First-principles data

trigonal Mn2Co3Ge(11-20) surface [P-3m1, No. 164]
functional: r2SCAN meta-GGA
E_surf: 2.19 J/m^2

tetragonal LiMg2InTe4 [I-42m, No. 121]
functional: the study of doping limits (r2SCAN+rVV10, against HSE06's band edges)
p-type Fermi level limit above Ev: 0.89 eV
n-type doping limit below the conduction band minimum: 0.82 eV
min(n-type doping limit below CBM, p-type doping limit above VBM): 0.82 eV

tetragonal ordered Na0.5Li1.5O [P4/nmm, No. 129]
functional: r2SCAN meta-GGA
net spin moment: 0.00 μB/atom

orthorhombic Np2P2H(010) surface [Ibam, No. 72]
functional: RPBE
energy of nitrogen adsorption with the revised Perdew–Burke–Ernzerhof (RPBE) functional: 0.09 eV

orthorhombic Pd5Pb3 [Pmma, No. 51], Va(Pd)[0]
functional: r2SCAN meta-GGA
change in net spin moment caused by a single vacancy: 0.00 μB

tetragonal Pt7Te [I4/mmm, No. 139]
functional: r2SCAN+rVV10
heat of formation: -0.06 eV/atom

rhombohedral Ac3MgIr [R3m, No. 160]
functional: r2SCAN+rVV10
surface energy weighted by Wulff facet area fractions: 0.81 J/m^2
Wulff area fraction of the main facet family: 48 %
flatness of the equilibrium crystal habit: 1
elongation of the Wulff polyhedron: 1.03
equilibrium morphology sphericity: 0.94
formation energy at a particle size of 5 nm: -0.157 eV/atom

monoclinic Cu7BeGe [Cm, No. 8]
functional: r2SCAN meta-GGA
bulk elastic modulus: 152 GPa

hexagonal (H3O)3(NO2)(NO3)4 [P63, No. 173]
functional: HSE06 hybrid DFT
theoretical energy band gap: 4.02 eV

orthorhombic CaHf2SiO7 [Cmcm, No. 63], Cl(O)
functional: the study of a defect (r2SCAN, against HSE06's band edges, with one trapped carrier's self-interaction removed)
energy of formation of the defect with the Fermi energy at the gap centre, in the growth limit that favours it: 2.20 eV

monoclinic Ti2BN [P21/m, No. 11]
functional: r2SCAN meta-GGA
mean atomic volume: 10.3 A^3/atom

rhombohedral SrYScHf2N5(10-17) surface [R3m, No. 160]
functional: r2SCAN meta-GGA
E_surf: 1.45 J/m^2